Computed values

monoclinic Cu2CdGeSe4 (Pc, no. 7) | DFT-r2SCAN | volume 23.1 Å³/atom
monoclinic Rb2PrHoO4 (P2/m, no. 10) | DFT-r2SCAN | volume 18.1 Å³/atom
triclinic C18H24CuN6O6 (P-1, no. 2) | r2SCAN+rVV10 | volume 8.7 Å³/atom
rhombohedral BaPd12B6 (R-3m, no. 166) | DFT-r2SCAN | volume 13.8 Å³/atom
orthorhombic Ba3SnBr2 (Immm, no. 71) | r2SCAN+rVV10 | volume 40.5 Å³/atom
Ca2Pd3P4 (I4/mmm) | DFT-r2SCAN | volume 18.1 Å³/atom
triclinic BaSr3Co4O12 (P1, no. 1) | r2SCAN+U | volume 12.5 Å³/atom
AuF3 (P6122) | r2SCAN+rVV10 | volume 14.8 Å³/atom
orthorhombic Cs2CmNb2O7 (Cmcm, no. 63) | DFT-r2SCAN | volume 16.2 Å³/atom
monoclinic La2RuGa2 (C2/m, no. 12) | DFT-r2SCAN | volume 23.3 Å³/atom
orthorhombic BaTmAuTe3 (Cmcm, no. 63) | r2SCAN+rVV10 | volume 31.1 Å³/atom
tetragonal Ba2AuBi5 (I4mm, no. 107) | r2SCAN+rVV10 | volume 34.0 Å³/atom
tetragonal Hf2WIn (P4/mmm, no. 123) | DFT-r2SCAN | volume 20.0 Å³/atom
tetragonal Ti12CoIn3 (P4/mmm, no. 123) | DFT-r2SCAN | volume 17.9 Å³/atom
tetragonal SrPdAuSi2 (I-4m2, no. 119) | DFT-r2SCAN | volume 19.1 Å³/atom
monoclinic Bi5Sb7 (Cm, no. 8) | r2SCAN+rVV10 | volume 32.8 Å³/atom